Crystal	Symmetry	System	Functional	Calculated direct band gap [eV]
Ag2ZnSiSSe3	Cm	+1.2% biaxial strain in the (001) plane	B3LYP	2.185
CsRb3Pd2H8	P-4	at 2 GPa	HSE06	4.308